First-principles data

| Crystal | Symmetry | System | Theory | Density of electronic states g(E) within roughly 0.2 eV on either side of the Fermi level [states/eV per atom] |
|---|---|---|---|---|
| ScPdCu3Ni | R3m | +0.5% equibiaxial strain in (0001) | MS0 | 0.413 |